[PBEsol ΔSCF on r²SCAN+rVV10 geometries] bare Ir(111) slab, surface Ir atom (bonded to 9 Ir, and to B of the adsorbate; 0.1 Å above the adsorbate-free surface's top heavy atom) beside reacted BCl3 (split into BCl2 (on Ir) and Cl (on Ir)), surface concentration Γ = 0.98 nm⁻² (remark: its lab check passed, but had no case like this; other products may be lower): Ir 4f7/2 core-level binding energy (CLBE, Fermi-level reference, aligned to one measured peak) = 60.55 eV, Ir 4f7/2 CLS relative to the substrate component = -0.26 eV